Calculated properties

AgInS2 (space group R-3m, rhombohedral), Ag 3d5/2 core-level photoemission / DFT-HSE06 / BE relative to the VBM: 364.96 eV
Ca6MnO8 (space group Fm-3m), at 300 K / r²SCAN+U / median heat-carrier MFP: 45 nm / median phonon group velocity (heat-carrying modes): 4.3 km s⁻¹ / median τ of heat-carrying phonons: 11 ps